Computed values

CsInF₃ [Fm-3m, no. 225] was studied in r2SCAN+rVV10, where its net magnetic moment μ equals 0.0 μ_B/atom.
Within r2SCAN, Th₂CoSi₃ [Fmmm, no. 69] is found to have a net magnetic moment μ of 0.0 μ_B/atom.
Within r2SCANh, Ba24Mo7PoO48 [P-1] is found to have a net magnetic moment μ of 0.0 μ_B/atom.
Within r2SCAN, Na₂Sn(PO₄)₂ [P-3, no. 147] is found to have a net magnetic moment μ of 0.0 μ_B/atom.